Computed values

## one Cu adatom on free-standing 1L 1H-MoS2 with one substitutional Re (Re_Mo), at the saddle point for penetration through the sheet
r²SCAN+rVV10 results
minimum Cu–S separation: 2.34 Å
deformation energy, E_def, of the 2D sheet: 3.12 eV